formula  space group  method  mean atomic volume [Å³ per atom]
SbSi2As9Te3Se3  R3  DFT (r2SCAN)  31.2